According to r2SCAN+rVV10, orthorhombic Ba2InAlTe5 (Cmc21) has a rms displacement along one axis at 0 K (Ba) of 0.043 Å, a rms displacement along one axis at 0 K (In) of 0.045 Å, a rms displacement along one axis at 0 K (Al) of 0.055 Å and a rms displacement along one axis at 0 K (Te) of 0.043 Å.
At the r2SCAN+rVV10 level, monoclinic Cs2HgOH (P21/m) shows a field gradient Vzz (Hg) of -19.1 ×10²¹ V/m², a field gradient's asymmetry (Hg) of 0.34, a quadrupole coupling size (Hg) of 179 MHz and a highest NQR line (Hg) of 91.3 MHz.
According to HSE06, monoclinic Rb3CePu2S6 (C2/m) has a calculated least direct gap of 2.61 eV.
According to r2SCAN+U, rhombohedral LiMn3(HSeO3)6(SeO3)2 (R-3) (at 300 kelvin) has a median free path (heat carriers) of 17 nm and a median lifetime (heat carriers) of 7.2 ps.